Calculated properties

[PBE0] 2H-CuAlO2 [P63/mmc]: computed Eg (direct) = 4.677 eV
[GLLB-SC] SnBr4 [P-43m]: computed Eg (direct) = 3.852 eV